First-principles data

We ran BLYP on CaNiZn4 (P-6m2) and found that its volume is 17.9 Å³ per atom.
We ran HSEsol on Ti2MoS4Se2 (P-6m2) (in the W2MoS4Se2 lattice) and found that its theoretical band gap is 0.00 eV.
We ran DFT (r2SCAN) on HfSnPtSe6 (P312) and found that its hole mass (harmonic mean over directions) is 0.942 m_e.
We ran WC on CdAgBi (P63mc) (remark: doubtful: it includes the strain energy of another functional's geometry) and found that its energy of formation is 0.10 eV per atom.
When K2SeS (P63mc) (+3% biaxial strain parallel to (0001)) is calculated with hybrid DFT (HSE06), the theoretical band gap is 2.23 eV.
When InGa4NAs4 (R3m) is calculated with DFT (PBEsol), the volume is 21.1 Å³ per atom.
When A15 Mo3Ir (at 7.5 GPa) is calculated with BEEF-vdW, the density of states within about 0.2 eV of the Fermi level is 1.149 states/eV per atom.
We ran DFT (LDA) on WMo2STe3Se2 (Cm) (+3% biaxial strain parallel to (001)) and found that its energy relative to the unstrained cell is 22.00 meV/atom and its mean in-plane stress, positive in tension is 5.262 GPa.
When Ge2S3Te (P3m1) is calculated with r2SCAN+rVV10, the lowest optical phonon at the zone centre (negative if imaginary) is 22.25 cm⁻¹.
When Zn3SnTe4 (I-42m) is calculated with hybrid DFT (HSE06), the volume is 32.9 Å³ per atom.
When TlMgScI2Br4 (C2) is calculated with TASK (remark: doubtful), the hole mass (harmonic mean over directions) is 1.908 m_e.
We ran DFT (LDA) on Zr2Sn3S10 (P-3m1) and found that its energy of formation is -1.13 eV per atom.
When CsNdS2 (P63/mmc) (at 2 GPa) is calculated with DFT (r2SCAN), the volume is 29.8 Å³ per atom.
When TiPdAu (I4mm) (-1.5% biaxial strain parallel to (110)) is calculated with vdW-DF-cx, the theoretical band gap is 0.00 eV.
When TiRuCuSn (I-4m2) is calculated with PET-OMAD-S (machine-learned potential), the energy of formation is -0.30 eV per atom.
When Mg3CdZn4S8 (P3m1) is calculated with DFT (PBEsol), the mean electron mass is 0.19 electron masses.
When CuNb2Sb3 (P-4m2) is calculated with PBEsol+DMFT, the largest lasting moment of a d shell in the paramagnet is 0.190 μB, the largest instantaneous moment of a d shell is 1.767 μB and the mass enhancement of the quasiparticles is 1.137.
We ran PET-OMat-S (machine-learned potential) on CsK2AgO2 (I4/mmm) and found that its bulk modulus is 27 GPa.
When Sr4Ca2P3At3 (C2/m) is calculated with DFT (r2SCAN), the hole mass (harmonic mean over directions) is 0.707 m_e, the highest zone-centre vibration of the computed cell is 255.8 cm⁻¹ and the energy of mixing from Sr2PAt and Ca2PAt in the R-3m structure is 5.520 meV/atom.
We ran MACE-MPA-0 (machine-learned potential) on MgCd3S2Se2 (R3m) and found that its bulk modulus is 64 GPa.
We ran SevenNet-l3i5 (machine-learned potential) on YTiNi4Ga2 (P-6m2) and found that its elastic constant C44 is 28.58 GPa, its Poisson's ratio (Hill average) is 0.381, its longitudinal speed of sound in a polycrystal is 5.030 km/s, its transverse speed of sound in a polycrystal is 2.209 km/s and its elastic Debye temperature is 301.4 K.
We ran SevenNet-0+D3(BJ) (machine-learned potential) on BiSb3SeTe5 (Cm) and found that its shear modulus (Hill average) is 11.66 GPa, its Young's modulus (Hill average) is 31.92 GPa, its highest zone-centre vibration of the computed cell is 168.4 cm⁻¹, its energy of mixing from Sb4SeTe5 and Bi4SeTe5 in the C2/m structure is 2.024 meV/atom and its Poisson's ratio (Hill average) is 0.369.
When Bi2SiO5 (Cmc21) (-2% uniaxial strain along [100]) is calculated with DFT (PBEsol), the static permittivity is 31.2. Measurements on unstrained Bi2SiO5 (orthorhombic, Cmc21) find a static permittivity of 30.
We ran mBEEF on SrBi2S6 (P-31m) (+2% [1-100] uniaxial strain) and found that its volume is 28.7 Å³ per atom.